We ran GGA-PBE on LaOs<sub>4</sub>B<sub>4</sub> in No. 86 and found that its magnetization M is 0.0 μ_B/atom.